Computed values

Sn2GeSi [P-4m2], +1% biaxial strain in the (001) plane, other dimensions held by MACE-MPA-0 (machine-learned potential) -> lowest q = 0 optical phonon frequency ν_opt (minus sign if imaginary) 66.24 cm⁻¹
orthorhombic PbSe [No. 63], uniaxial strain ε = -1.2% along [100] by GFN1-xTB (tight binding) (remark: doubtful: it relaxed to a cell whose proportions differ from the given one's by over 8%) -> E_strain 0.804 meV per atom, uniaxial stress (tension positive) -0.809 GPa
rhombohedral CuAgLi4P2 [No. 160] by HSE06 -> theoretical minimum direct energy gap 1.464 eV
hexagonal ordered W0.5Mo0.5Se2 [No. 187], biaxially strained by -0.8% in the (0001) plane by PBE+D3(BJ) -> unit cell dimension a 3.253 Å, lattice parameter c 12.80 Å, density ρ 8.431 g cm⁻³, average nearest-neighbour interatomic distance 2.527 Å, min. W–1NN distance 2.531 Å, maximum distance from W to its first-shell neighbors 2.531 Å
GeTiO4 [Cmmm] by GGA-PBEsol (remark: without LO-TO splitting) -> maximum zone-center phonon frequency (no LO-TO splitting) 799 cm⁻¹
monoclinic RhSi [No. 14], uniaxial strain ε = -3.6% along [001] by GGA-PBE -> maximum distance from Si to its first-shell neighbors 2.849 Å, average transverse strain 0.746 %
ZrMoSi4 [P2], +0.8% biaxial strain in the (010) plane by GGA-PBEsol -> volume per atom 15 Å³/atom
ZnGeN2 [P3m1], on the lattice of ZnSiN2 by mBJ -> theoretical band-gap energy 0.6 eV; vs experiment: unstrained ZnGeN2 (Pna21): band gap = 3.4 eV (photoluminescence)
trigonal PtK2C2 [No. 164], biaxially strained by +1% in the (0001) plane by GGA-PBE -> E_strain 0.045 meV per atom, avg. in-plane stress (+ = tension) 0.524 GPa
orthorhombic RuGe2 [No. 64], ε_biax = +2% in the (001) plane, all other strains zero by r²SCAN -> average nearest-neighbour interatomic distance 2.565 Å, min. Ge–1NN distance 2.509 Å, maximum distance from Ge to its first-shell neighbors 3.122 Å
InAlPSb [Pmm2], +1.5% biaxial strain in the (010) plane by r²SCAN -> theoretical minimum direct energy gap 0.658 eV
alpha-Zn3P2 [P42/nmc], +1.6% uniaxial strain along [100] by HSE06@PBE -> theoretical minimum direct energy gap 0.928 eV; vs experiment: unstrained Zn3P2 (tetragonal, P42/nmc): band gap = 1.5 eV (direct)
tetragonal Sc4Sb2O [No. 139] by MACE-MPA-0 (machine-learned potential) -> K0 83 GPa
monoclinic ZrBaSb6 [No. 12], ε_biax = +2.4% in the (001) plane, all other strains zero by RPBE (remark: doubtful) -> density of states within about 0.2 eV of the Fermi energy 0.239 states/eV per atom
monoclinic AgLaSTe [No. 14], biaxially strained by +1.6% in the (010) plane by MACE-MPA-0 (machine-learned potential) -> volume per atom 26 Å³/atom
trigonal ordered Hg0.5Zn0.5S [No. 156], at 3 gigapascals by MACE-MPA-0 (machine-learned potential) -> lowest q = 0 optical phonon frequency ν_opt (minus sign if imaginary) 44.62 cm⁻¹
triclinic Sn2ZrSi3O12 [No. 1], in the unit cell of ZrTi2Si3O12 by mBJ -> theoretical minimum direct energy gap 5.121 eV
orthorhombic PbSi2CGe2 [No. 44] by r²SCAN -> density of states within about 0.2 eV of the Fermi energy 0.019 states/eV per atom
layered perovskite NiK2F4, biaxially strained by -1.2% in the (001) plane by vdW-DF-cx -> net spin moment 0.3 Bohr magnetons per atom
In2CS [R3m] by SevenNet-l3i5+D3(BJ) (machine-learned potential) -> heat of formation 0.1 eV per atom
monoclinic SnSi2O6 [No. 5], biaxially strained by -1.2% in the (100) plane by HSE06@PBE -> theoretical minimum direct energy gap 5.453 eV
orthorhombic Mn3CaBa2O9 [No. 35] by PBE+U -> highest spin magnetic moment among all atomic sites 3.240 μB
Tl2As2SnS6 [P-3], +1.5% uniaxial strain along [0001], other dimensions held by GGA-PBE -> electron effective mass 0.56 m_0
rhombohedral ordered Hg0.8Zn0.2S0.4Te0.6 [No. 160] by Stillinger-Weber (force field) (remark: without LO-TO splitting) -> maximum zone-center phonon frequency (no LO-TO splitting) 330 cm⁻¹